Computed values

With transition-state theory on r2SCAN+rVV10 (no better than guessing on published processes), we obtain for the initial uptake of MoOCl4 after the inhibitor butanal (100 Pa; a full layer wherever it stays) on bare W(110) surface relative to amorphous SiO$_2$ with 4.1 OH nm⁻² (P$_{prec}$ = 10 Pa) (remark: this method missed its lab check on sticking probabilities; first steps on ideal surfaces, not a film's selectivity; one patch of a glass that a learned potential made; the limits are for a further step that takes 1 s or no time; the slab has a lower form; this approach missed its lab check on selectivity; uptake on W(110) is rough) a lower limit of log10 of the uptake rate on W(110) over that on SiO2 (400 °C) of -2.4, a lower limit of log10 of the uptake rate on W(110) over that on SiO2 (550 °C) of -4.4, a upper limit of log10 of the uptake rate on W(110) over that on SiO2 (400 °C) of 1.8 and a upper limit of log10 of the uptake rate on W(110) over that on SiO2 (550 °C) of 2.3.